Crystal  System  Functional  Remark  Initial-state Zn 1s core-level binding energy shift relative to the Zn average in the defect-free film [eV]  Zn 1s binding energy shift in the initial-state approximation, relative to the same atom without the defect [eV]
amorphous In-Zn-O with In:Zn = 1:5  Zn atom (bonded to 4 O; 3.59 Å from the defect) at interstitial H (charge +1; as a hydroxyl; nearest metals Zn at 2.2 Å, Zn at 2.4 Å, Zn at 2.5 Å, Zn at 2.6 Å and Zn at 3.0 Å)  DFT (r2SCAN)  not checked against measurements; a learned potential made the glass; includes a lasting rearrangement of the glass; without the cell's charged background, about 0.2 eV higher per unit of positive charge; with the core hole its sign may differ  0.63  0.12
amorphous Ga-Zn-O with Ga:Zn = 1:5  Zn atom (bonded to 4 O; 3.53 Å from the defect) at an O vacancy (charge 0; the missing O was bonded to 1 Ga and 3 Zn; nearest metals Ga at 1.5 Å, Zn at 1.6 Å, Zn at 2.7 Å, Zn at 2.8 Å and Zn at 3.1 Å)  DFT (r2SCAN)  not checked against measurements; a learned potential made the glass; with the core hole its sign may differ  0.06  -0.21
amorphous Ga-Zn-O with Ga:Zn = 1:2  Zn atom (bonded to 4 O; 3.53 Å from the defect) at interstitial H (charge -1; as H on metal; nearest metals Ga at 1.5 Å, Ga at 2.6 Å, Zn at 2.9 Å, Zn at 3.0 Å and Ga at 3.1 Å)  DFT (r2SCAN)  not checked against measurements; a learned potential made the glass; usually not the lowest form at this charge; includes a lasting rearrangement of the glass; without the cell's charged background, about 0.2 eV higher per unit of positive charge; with the core hole its sign may differ  -0.06  -0.15